ordered InP0.6As0.4 (space group I-4m2)
functional: PBE+D3(BJ)
remark: doubtful: it includes the strain energy of another functional's geometry
ΔHf: -0.2 eV/atom